1. Sc5CuZn4 (space group P4/mmm): DFT (PBEsol) (remark: without LO-TO splitting) highest Γ-point phonon frequency 231 cm-1
2. La2Pd2Au3 (space group C2/m): PET-OMAD-S (machine-learned potential) (remark: without LO-TO splitting) highest Γ-point phonon frequency 172 cm-1
3. TiTaWRu (space group P4mm): PET-MAD-S 1.6 (machine-learned potential) (remark: without LO-TO splitting) highest Γ-point phonon frequency 291 cm-1
4. TaRhCuGa (space group F-43m): SevenNet-l3i5+D3(BJ) (machine-learned potential) (remark: without LO-TO splitting) highest Γ-point phonon frequency 208 cm-1
5. Ta4AuSiC2 (space group P-6m2): DFT (PBEsol) (remark: without LO-TO splitting) highest Γ-point phonon frequency 669 cm-1
6. BaCu4P2 (space group C2/m): DFT (PBEsol) (remark: without LO-TO splitting) highest Γ-point phonon frequency 344 cm-1
7. Nb2MoCo (space group P4/mmm): SevenNet-l3i5 (machine-learned potential) (remark: without LO-TO splitting) highest Γ-point phonon frequency 217 cm-1
8. VNbCSn (space group P-6m2): SevenNet-l3i5 (machine-learned potential) (remark: without LO-TO splitting) highest Γ-point phonon frequency 527 cm-1
9. Co2Pt2Ni5 (space group C2/m): DFT (PBEsol) (remark: without LO-TO splitting) highest Γ-point phonon frequency 263 cm-1
10. Sr2RhGa6 (space group P-3m1): PET-MAD-S 1.6 (machine-learned potential) (remark: without LO-TO splitting) highest Γ-point phonon frequency 198 cm-1
11. Ba2TaO4 (space group I4/mmm): DFT (PBEsol) (remark: without LO-TO splitting) highest Γ-point phonon frequency 558 cm-1
12. CaTi2Ir2 (space group I4/mmm): DFT (PBEsol) (remark: without LO-TO splitting) highest Γ-point phonon frequency 301 cm-1